* 4H-SiC (P6₃mc), pair made of phosphorus incorporated on the silicon sublattice and the hydrogen interstitial, at the k site of the Si sublattice, magnetization 0 μB (charge state +2) and 1 μB (charge state +1), metastable geometry in charge state +1: DD-r2SCAN (remark: one charge is never the lowest (negative U); it has rearranged away from the named sites; the pair isn't bound at some charges) mass-weighted structural difference ΔQ = (Σ mi ΔR_i²)^½ between charge states +2 and +1 3.06 amu^½ Å, ΔR_max between charge states +2 and +1 0.89 angstrom
* monoclinic Ga₂O₃, technetium incorporated on the gallium sublattice, on Ga bonded to 6 O at 2.00 Å on average, magnetization 2 μB per cell at charge +2 and 3 μB per cell at charge +1: r²SCAN mass-weighted structural difference ΔQ = (Σ mi ΔR_i²)^½ between charge states +2 and +1 1.55 amu^½ Å, ΔR_max between charge states +2 and +1 0.10 angstrom
* alpha-quartz SiO₂ (P3₂21), silver interstitial, spin-polarized, total moment 0 μB at charge state +1 and 1 μB at charge state 0: DD-r2SCAN (remark: one charge is never the lowest (negative U)) mass-weighted structural difference ΔQ = (Σ mi ΔR_i²)^½ between charge states +1 and 0 11.52 amu^½ Å, ΔR_max between charge states +1 and 0 0.91 angstrom
* β-Si₃N₄ (P6₃/m), chromium incorporated on the silicon sublattice, spin-polarized, total moment 3 μB at charge state -1 and 4 μB at charge state -2: HSE06 mass-weighted structural difference ΔQ = (Σ mi ΔR_i²)^½ between charge states -1 and -2 1.22 amu^½ Å, ΔR_max between charge states -1 and -2 0.13 angstrom
* interstitial O near the interface of amorphous SiO2 on amorphous InGaZnO4, 1.7 Å into the amorphous InGaZnO4 from interface 2, bonded to 1 O at charge +2, bonded to 1 Ga + 1 In + 1 Zn at charge -2: HSE06 (remark: one site in one model; the glass itself may hold the carrier; not converged with the cell's size; this method missed its lab check; includes rebonding) mass-weighted atomic displacement on charge capture or emission, ΔQ (0/-2) 23.4 amu^½ Å
* wurtzite GaN (P6₃mc), molybdenum interstitial, spin-polarized, total moment 3 μB at charge state +3 and 2 μB at charge state +2: HISS mass-weighted structural difference ΔQ = (Σ mi ΔR_i²)^½ between charge states +3 and +2 2.39 amu^½ Å, ΔR_max between charge states +3 and +2 0.23 angstrom
* monoclinic HfO₂ (P2₁/c), tungsten incorporated on the hafnium sublattice, spin-polarized, total moment 2 μB at charge state 0 and 3 μB at charge state -1: HSE06 mass-weighted structural difference ΔQ = (Σ mi ΔR_i²)^½ between charge states 0 and -1 3.74 amu^½ Å, ΔR_max between charge states 0 and -1 0.33 angstrom
* H interstitial (H_i) near the interface, m-HfO₂(001) on a-SiO₂, 3.4 Å from interface 2 in a-SiO₂, bonded to 1 O for q = +1 and to 1 Si for q = -1: HSE06 (remark: one site in one model; a metastable level; its depth differs with its charge; this method missed its lab check; includes rebonding) mass-weighted atomic displacement on charge capture or emission, ΔQ (+1/0) 4.2 amu^½ Å
* diamond cubic Si (Fd3̄m), pair made of a substitutional gold impurity and a substitutional carbon impurity, spin-polarized, total moment 0 μB at charge state +1 and 1 μB at charge state 0: DD-r2SCAN mass-weighted structural difference ΔQ = (Σ mi ΔR_i²)^½ between charge states +1 and 0 1.38 amu^½ Å, ΔR_max between charge states +1 and 0 0.08 angstrom
* interstitial H near the interface of Si4O5N2 on Si(001), 0.5 Å into the Si from interface 2, bonded to 1 N at charge +1, bonded to 1 Si at charge -1: HSE06 (remark: one site in one model; its depth differs with its charge; this method missed its lab check; includes rebonding) mass-weighted atomic displacement on charge capture or emission, ΔQ (+1/-1) 5.6 amu^½ Å
* ZnGaInO₄ (P2/m), pair made of nitrogen incorporated on the oxygen sublattice and an oxygen-site vacancy, cation-ordered structure, O site coordinated by 2 Ga + 2 Zn (mean distance 1.99 Å) and O site coordinated by 2 Ga + 2 Zn (mean distance 2.03 Å), total magnetic moment 1 μB for q = 0 and 0 μB for q = -1: DD-r2SCAN (remark: one charge is never the lowest (negative U)) mass-weighted structural difference ΔQ = (Σ mi ΔR_i²)^½ between charge states 0 and -1 4.44 amu^½ Å, ΔR_max between charge states 0 and -1 0.34 angstrom
* interstitial H near the interfaces of HfO₂ on an interfacial SiO₂ layer on Si(110), 2.7 Å into the amorphous SiO2 from interface 3, the second interface of SiO2 with HfO2, bonded to 1 O at charge +1, bonded to 1 Hf at charge -1: HSE06 (remark: one site in one model; one charge is only metastable; its depth differs with its charge; this method missed its lab check; includes rebonding) mass-weighted atomic displacement on charge capture or emission, ΔQ (0/-1) 6.9 amu^½ Å
* interstitial H near the interface of Si3N4 on Si(001), 1.0 Å into the Si from interface 1, bonded to 1 N at charge +1, bonded to 1 Si at charge -1: HSE06 (remark: one site in one model; this method missed its lab check; includes rebonding) mass-weighted atomic displacement on charge capture or emission, ΔQ (+1/-1) 5.3 amu^½ Å